transition-state theory on r²SCAN+rVV10 predicts that HfCl4 adsorbed on a full inhibitor layer of N,N-dimethylaniline (bound by PhNMe2 → C8H10N* + ½ H2; 1.9 per nm²), less one molecule per cell, on Ru(0001) (clean surface) (1.57 nm² cell) (remark: not checked against measurements; with estimated vibrations) has an Arrhenius Ea for molecular desorption at 250 °C of 3.25 eV, a lg(A/s⁻¹) for desorption of the undissociated molecule, T = 250 °C of 17.6, a log10 of the molecular desorption rate constant in s⁻¹ at 150 °C of -21.1, a log10 of the molecular desorption rate constant in s⁻¹ at 250 °C of -13.7 and a log10 of the molecular desorption rate constant in s⁻¹ at 350 °C of -8.7.
RPBE//rev-vdW-DF2 predicts that splitting of CC(O)CHCO* into co-products CHC(C)O* and CO* on the (111) face of molybdenum (remark: not checked against measurements) has a reaction energy E_rxn, non-interacting separate adsorbates of -0.10 eV.
ωB97M-V//ωB97X-D3(BJ) gives the gas-phase dissociative electron attachment e⁻ + W(C2H4)(CO)5 → W(CO)5⁻ + C2H4 (remark: not checked against measurements) a thermochemical onset at 0 K of -0.59 eV.
HSE06 (partly with r²SCAN force constants) + T-matrix and Boltzmann transport predicts that Fe_Al in alpha-Al2O3 (charge +2, 3 unpaired electrons, no free-carrier scattering, 1e20 defects/cm³) (remark: the same calculation in r2SCAN missed its lab check on dopants that give free carriers; the defect's scattering is probably a little low; leaves out scattering by the defect's spin or reorientation) has a mean phonon-defect scattering rate at 2 THz (force-constant perturbation only) of 0.35 ns⁻¹, a mean phonon-defect scattering rate at 3 THz (force-constant perturbation only) of 1.9 ns⁻¹, a mean phonon-defect scattering rate at 4 THz (force-constant perturbation only) of 6.4 ns⁻¹, a mean phonon-defect scattering rate at 6 THz (force-constant perturbation only) of 54 ns⁻¹, a mean phonon-defect scattering rate at 8 THz (force-constant perturbation only) of 91 ns⁻¹ and a mean phonon-defect scattering rate at 12 THz (force-constant perturbation only) of 130 ns⁻¹.
r²SCAN+rVV10 gives Zr-doped anatase TiO2 (6 Zr replacing Ti per 8 f.u.) (one quasi-random cell, stress-free, space group P-1, the ideal anatase cell's axes a ≤ b) (remark: not checked against measurements; from finite fields, so perhaps 2-3% low) an optical dielectric constant along the a axis of 4.61, an electronic dielectric constant ε∞ along b of 4.64 and a c-axis electronic dielectric constant of 4.36.
r²SCAN+rVV10 gives a C atom (bonded to 3 H and C; C-C 1.53 Å; the 3rd highest in binding energy of 3 such; one of 2 alike) of gaseous N,N'-di-tert-butylacetamidine (HtBu-amd) (isolated molecule) a C-H bond distance of 1.09 angstrom.
HSE06 predicts that Sb-doped m-Hf0.5Zr0.5O2 (P21/c), 12.5 cat% Sb, with 3.12% compensating O vacancies (stress-free, one quasi-random Hf14Zr14Sb4O62 cell) (remark: not checked against measurements) has a calculated electronic band gap (counting any defect levels) of 3.30 eV.
B3LYP-D4/C-PCM predicts that Si-O bond breaking by H2O2(aq), without O-O scission, in SiO2 modeled as a Si(OSiH3)2F-OSiH3 cluster (3 further explicit waters, etchant at 1 mol/L, associative path) (remark: this method missed its lab check) has a Gibbs energy change at 25 °C on going from the structure at the foot of the ωB97M-V barrier to the one at its top of 83.7 kJ/mol.